LC-ωPBE gives PF3 (space group Ama2) (+1.5% biaxial strain in the (100) plane) a calculated smallest direct gap of 13.43 eV.
B3LYP predicts that C4N4O4Ge (space group P21/c, monoclinic) has a calculated smallest direct gap of 6.954 eV.
M05-2X predicts that TiSn2S5Se (space group Cm, monoclinic) has a calculated smallest direct gap of 3.993 eV.
DFT-HSE06 gives SnAsS3 (space group C2/m, monoclinic) a calculated smallest direct gap of 2.152 eV and a median energy of the optical transitions of 4.625 eV.
r2SCAN+rVV10 predicts that C7H4BrNS (space group P21, monoclinic) (at 1.5 GPa) has a calculated smallest direct gap of 2.588 eV.
DFT-HSE06 gives Cd5MgSe4Te2 (space group P3m1, trigonal) a calculated smallest direct gap of 1.065 eV.
r2SCAN-L gives CsK2InBr4 (space group I4/mmm, tetragonal) (at 2 GPa) a calculated smallest direct gap of 2.561 eV.
SCAN+rVV10 predicts that ZrTiSe2S2 (space group P2/m) (+1.5% biaxial strain in the (100) plane, other dimensions held) has a calculated smallest direct gap of 0.588 eV.
HSEsol gives Sb2S3 (space group R-3c, rhombohedral) (at 1 GPa) a calculated smallest direct gap of 1.593 eV and a median energy of the optical transitions of 4.176 eV. In experiments on Sb2S3 (Pnma) at ambient pressure, the smallest direct gap is 1.72 eV (single crystal, optical absorption).
DFT-HSE06 predicts that Ga4AlP5 (space group I-4m2, tetragonal) has a calculated smallest direct gap of 2.288 eV.
HISS gives CsIBr (space group Cm) a calculated smallest direct gap of 2.358 eV.
DFT-HSE06 gives Mg4CdSnS6 (space group P2/m, monoclinic) a calculated smallest direct gap of 2.769 eV.
DFT-PBEsol gives In2Ga3Al2P7 (space group R3m, rhombohedral) ([1-100] axis strained uniaxially by -0.75%) a calculated smallest direct gap of 1.034 eV.
DFT-HSE06 predicts that Sr2NbN3 (space group C2/c, monoclinic) has a calculated smallest direct gap of 3.428 eV.
DFT-r2SCAN predicts that MgCu2SiSe4 (space group Pmn21) (-0.5% uniaxial strain along [010]) has a calculated smallest direct gap of 1.357 eV.
LC-ωPBE predicts that Ga5Al3TeSe7 (space group P3m1, trigonal) (-2.25% equibiaxial strain in (0001), other strain components zero) has a calculated smallest direct gap of 5.976 eV.
GW (G0W0@r2SCAN) predicts that KAlTe2 (space group P42/m, tetragonal) (+3% equibiaxial strain in (001), other strain components zero) has a calculated smallest direct gap of 4.322 eV.
DFT-HSE06 predicts that CsKTi2O12I2 (space group C2, monoclinic) ((001) biaxial strain, ε = +2.4%) has a calculated smallest direct gap of 3.760 eV, an energy relative to the unstrained cell of 4.082 meV/atom and a mean in-plane stress, positive in tension of 1.678 GPa.
GW (G0W0@HSE06) gives Pb5S2Se2Te (space group C2/m, monoclinic) ([010] axis strained uniaxially by -1.5%) a calculated smallest direct gap of 0.786 eV.
DFT-HSE06 predicts that BaTiAs2O8 (space group P-3, trigonal) ((0001) biaxial strain, ε = +3%) has a calculated smallest direct gap of 4.541 eV, an energy relative to the unstrained cell of 4.265 meV/atom and a mean in-plane stress, positive in tension of 1.728 GPa.
GW (G0W0@r2SCAN) predicts that Ca3Cu2Cd2P4 (space group P-3m1, trigonal) has a calculated smallest direct gap of 1.345 eV.
DFT-HSE06 predicts that BaMg2P2O8 (space group P-3) (-3% biaxial strain in the (0001) plane, other dimensions held) has a calculated smallest direct gap of 6.921 eV, an energy relative to the unstrained cell of 16.96 meV/atom and a mean in-plane stress, positive in tension of -5.919 GPa.
r2SCANh predicts that Mg2CdZnTe4 (space group Cm, monoclinic) has a calculated smallest direct gap of 2.357 eV.
mBJ gives Sr4Ga6O12S (space group I-43m, cubic) (same cell size and shape as Sr4Al6O12S) a calculated smallest direct gap of 5.408 eV.